Crystal & Space group & System & Functional & Remark & Result & measured \\
\hline
ScAlPAs & R3m & ε_biax = -1% in the (112̄0) plane & r2SCAN & - & total energy per atom referenced to zero strain 1.778 meV/atom; half-trace of the in-plane stress tensor (compression negative) -1.155 GPa & - \\
CaIn₂O₄ (calcium indium oxide) & Cmcm & - & rev-vdW-DF2 & doubtful: it includes the strain energy of another functional's geometry & formation enthalpy -2.2 eV per atom & - \\
SrCuRuGe2 & I-4m2 & - & PBEsol & - & electron-phonon resistivity at 300 K 38 μΩ-cm & - \\
LaYSn₂ & P4/mmm & - & PET-OMat-S (machine-learned potential) & - & elastic modulus C11 41.62 GPa; elastic modulus C12 91.54 GPa; elastic modulus C13 36.62 GPa; elastic modulus C33 92.14 GPa; elastic modulus C44 11.59 GPa & - \\
Li2BaSe2 & I4/mmm & - & PBEsol & - & average volume per atom 22 Å³ per atom & - \\
PtAg₅ & P6̄2m & - & r2SCAN & - & formation enthalpy 0.0 eV per atom & - \\
AgRhSe₂ & R3̄m & - & PET-OMAD-S (machine-learned potential) & - & elastic modulus C44 3.73 GPa; VRH Poisson's ratio 0.448; longitudinal sound speed in the polycrystalline material 3.405 km s⁻¹; polycrystalline shear wave velocity 1.046 km s⁻¹; elastic Debye temperature θD 133.8 K & - \\
PbGe₂S₂Se & Cmc2₁ & - & r2SCAN & without LO-TO splitting & maximum zone-center phonon frequency (no LO-TO splitting) 304 1/cm & - \\
PdAgCu & P3m1 & - & r2SCAN & - & basal-plane ρe-ph at room temperature 3.502 μΩ-cm; e-ph resistivity at room temperature (I ∥ c) 3.532 μΩ-cm; λ 0.142; electronic mean free path ℓ at room temperature 29.37 nm & - \\
Mn2C & Pnnm & - & HISS & doubtful & average volume per atom 11 Å³ per atom & - \\
coloradoite (mercury(II) telluride) & - & +2.4% biaxial strain in (001), no Poisson relaxation & SOGGA & - & calculated band gap 0.0 eV & unstrained HgTe (F-43m): band gap 0.0 eV (300 K) \\
TiVC₂ & P6₃/mmc & - & rSCAN & - & calculated band gap 0.0 eV & - \\